Simulation summary

Formula	Symmetry	Functional	Result
ZrTeO4	P2/c, no. 13	HSE06	computed minimum direct band gap 3.83 eV
Zr2V3Si3B	Cmcm, no. 63	r2SCAN	cell volume per atom 14.1 Å^3/atom
Co2TiIn	Fm-3m, no. 225	r2SCAN	ρ_calc 8.29 g/cc; energy relative to competing phases -25 meV per atom; cohesive energy 4.40 eV per atom; DOS at the Fermi level 0.30 per eV per atom
Ta2WRu5B2	P4/mbm, no. 127	r2SCAN	formation energy -0.45 eV per atom